[HSE06] Sr2Au4ZnSi3 (C222), Al substituting for Si (5-fold site), 1 in 9: DOS within ~0.4 eV of E_F = 0.327 states/eV per atom
[HSE06] Rh5PtAl6 (Cmmm, orthorhombic), neutral rhodium vacancy defect (site 3 of 3), cell size N_atoms = 36: DOS within ~0.4 eV of E_F = 0.234 states/eV per atom
[r2SCAN] IrAl3 (P63/mmc), Pt substituting for Ir, 25% Pt: DOS within ~0.4 eV of E_F = 0.154 states/eV per atom
[BEEF-vdW] Sr3InO (Pm-3m, cubic), cadmium on the indium site, 1/8 substitution: DOS within ~0.4 eV of E_F = 0.645 states/eV per atom
[r2SCAN-L] Ta2CN (P-6m2, hexagonal): DOS within ~0.4 eV of E_F = 0.516 states/eV per atom
[mBEEF] RuPtAl4 (R-3m, rhombohedral), silicon on the aluminum site (4-fold site), 1/16 substitution: DOS within ~0.4 eV of E_F = 0.425 states/eV per atom
[r2SCAN] RhPt2Zn4 (I4/mmm, tetragonal), neutral zinc vacancy defect, cell size N_atoms = 28: DOS within ~0.4 eV of E_F = 0.270 states/eV per atom
[optB88-vdW] Sc2Ni3Zn (P63/mmc): DOS within ~0.4 eV of E_F = 0.665 states/eV per atom
[BLYP] Pd3Au2Al (C2/m, monoclinic), neutral aluminum vacancy defect, cell size N_atoms = 36: DOS within ~0.4 eV of E_F = 0.298 states/eV per atom
[PBEsol] ZrNb2P (Cmcm, orthorhombic): DOS within ~0.4 eV of E_F = 0.550 states/eV per atom
[HSEsol+SOC] Mo3Al8 (C2/m), W substituting for Mo (11-fold site), 1 in 9 (remark: doubtful: the average over energy may be far from the value at the Fermi level itself, and can even change the other way): DOS within ~0.4 eV of E_F = 0.100 states/eV per atom
[EV93] SrAu8Ag3 (Cm, monoclinic), lithium on the silver site (next to 4 Ag and 12 Au), dopant: Li, 11.1%: DOS within ~0.4 eV of E_F = 0.247 states/eV per atom
[r2SCAN] Sc4RuRh2Sn (R-3m, rhombohedral), neutral tin-on-scandium antisite (14-fold site), cell size N_atoms = 32: DOS within ~0.4 eV of E_F = 0.453 states/eV per atom
[r2SCAN] Sc3Cu6Ga5 (C2/m, monoclinic), neutral copper vacancy defect (next to 5 Cu, 4 Ga and 2 Sc), cell size N_atoms = 28: DOS within ~0.4 eV of E_F = 0.480 states/eV per atom
[vdW-DF-C09] PdNi5 (P-3m1, trigonal), platinum on the nickel site (site 3 of 3), dopant: Pt, 5%: DOS within ~0.4 eV of E_F = 1.509 states/eV per atom, DOS spin polarization near E_F = -62.57 %, net magnetic moment of the simulation cell (spin only) = 13.94 μ_B, largest atomic spin magnetic moment = 0.721 μ_B
[HSE06] Y9In3O2 (P-3m1, trigonal), lead on the indium site (site 1 of 2), 1/6 substitution: DOS within ~0.4 eV of E_F = 0.709 states/eV per atom
[r2SCAN+SOC] Pt2NiCuAl6 (P3m1, trigonal), germanium on the aluminum site (next to 3 Cu and 3 Pt), 1/24 substitution: DOS within ~0.4 eV of E_F = 0.202 states/eV per atom
[r2SCAN] Fe5GaP (P4/mmm, tetragonal), manganese on the iron site (12-fold site), 1/20 substitution: DOS within ~0.4 eV of E_F = 0.553 states/eV per atom, DOS spin polarization near E_F = -18.94 %, net magnetic moment of the simulation cell (spin only) = 46.27 μ_B, largest atomic spin magnetic moment = 3.057 μ_B
[PBEsol] HfTiMoCo (F-43m, cubic), ruthenium on the cobalt site, 1/8 substitution: DOS within ~0.4 eV of E_F = 0.935 states/eV per atom
[PBEsol] TiTa3Mn8 (P3m1, trigonal): DOS within ~0.4 eV of E_F = 1.397 states/eV per atom, DOS spin polarization near E_F = 0.30 %, largest atomic spin magnetic moment = 0.159 μ_B
[PBEsol] IrCo4 (I4/mmm, tetragonal), neutral cobalt vacancy defect (next to 12 Co), cell size N_atoms = 25: DOS within ~0.4 eV of E_F = 1.344 states/eV per atom, DOS spin polarization near E_F = -32.46 %, net magnetic moment of the simulation cell (spin only) = 29.91 μ_B, largest atomic spin magnetic moment = 1.777 μ_B
[PBEsol] SrAuZnSi2 (I-4m2, tetragonal): DOS within ~0.4 eV of E_F = 0.228 states/eV per atom
[LDA] Ge2SiC (R3m), neutral Si-on-C antisite, 28-atom cell: DOS within ~0.4 eV of E_F = 0.127 states/eV per atom
[r2SCAN] TiRhCu (I4mm, tetragonal), neutral oxygen at an interstitial site, cell size N_atoms = 27: DOS within ~0.4 eV of E_F = 0.536 states/eV per atom